Calculated properties

Formula  System  Method  Remark  Result
clean Si(100)-p(2×2) with buckled dimers  band of the symmetric C-H stretch of CH3 bonded to Si (3 modes per cell) at the reacting site after the step SiMe3Cl → SiMe3* + Cl*, 1.2 nm² supercell  PBEsol  the product may have lower forms  avg. bond length (stretching bonds) 1.105 angstrom
hydroxylated α-cristobalite SiO2(101) (single silanols, 4.9 OH/nm²)  band of the O-H stretch of weakly hydrogen-bonded OH bonded to Ga and Si (one mode per cell) at the reacting site after the step O-H* + GaMe3 → O-GaMe2* + CH4, 1.6 nm² supercell  rev-vdW-DF2  the product may have lower forms  avg. bond length (stretching bonds) 0.987 angstrom
α-Al2O3(0001) (hydroxylated, bridging OH: 15.3 nm⁻²)  band of the Mo-O stretch of O bonded to Al and Mo (mixed with the bend of OH bonded to two Al; one mode per cell) at the reacting site after the step O-H* + MoCl5 → O-MoCl4* + HCl, 1.4 nm² supercell  r²SCAN+rVV10  the product may have lower forms  avg. bond length (stretching bonds) 1.709 angstrom; Cartesian IFC between the bonded atoms in the bond direction 42.2 eV/Å²; relative weight of the specified vibration in the band 48 %
β-Si3N4(0001) with 6.0 NH2 and 6.0 NH per nm²  band of the antisymmetric N-C stretch of CH3 bonded to N (mixed with the rock of CH3 bonded to N; one mode per cell) at the reacting site after the step N-H* + HfCp(NMe2)3 → N-Hf(C5H5)(NMe2)2* + HNMe2, 1.5 nm² cell  rev-vdW-DF2  the product may have lower forms  avg. bond length (stretching bonds) 1.454 angstrom